DFT results

## Ge(100) 2×1 with both atoms of every dimer bearing one H, and Cl in place of 6.3 H per nm², removal of one surface atom as GeCl4(g), 1.28 nm² cell
rev-vdW-DF2//r2SCAN+rVV10 results
remark: not checked against measurements; an upper bound
energy of removal at the most favourable site found, using surface ligands where any are needed: 3.66 eV